In4Ga4Se5S3, nanosheet / MACE-MPA-0 (machine-learned potential) / energy of formation: -0.57 eV/atom
GeSnO4 in Pmmm / DFT (r2SCAN) (remark: doubtful: it includes the strain energy of another functional's geometry) / energy of formation: -1.79 eV/atom
monoclinic Sb3GaSe3STe2 in Cm, no. 8 / rev-vdW-DF2 / energy of formation: -0.25 eV/atom
tetragonal Li2BaGa2 in I4/mmm, no. 139 / DFT (PBEsol) / energy of formation: -0.29 eV/atom